Heusler Ru2NbGa | DFT-r2SCAN | abs. cross section per particle volume (small sphere in water, 400–700 nm): 4.0 μm²/μm³ | abs. cross section per particle volume (small sphere in water, 700–1350 nm): 1.4 μm²/μm³